DFT results

* N2 adsorbate on a substrate-free WS2 monolayer, 0.72 intact molecules per nm²: r²SCAN+rVV10 d_min(N_ads···S_surf), nonbonded 3.61 Å, largest change in N–N bond distance upon adsorption 0.001 Å